| Crystal | System | Method | Remark | XPS chemical shift of Ta 4f7/2 from the substrate component [eV] |
|---|---|---|---|---|
| clean cubic TaN(100) in a distorted geometry | surface Ta atom (bonded to 5 N and H; 0.7 Å below the adsorbate-free surface's top heavy atom) beside intact adsorbed Ta(NMe2)5, areal coverage of 0.65 per square nanometer | PBEsol ΔSCF on r2SCAN+rVV10 geometries | its lab check passed, but had no case like this; the thin slab distorts; the surface is metastable, as it has a lower form; partly dissociated, with a bond stretched by over 18%; the slab is probably too thin, so it may be 0.4 eV off | -0.15 |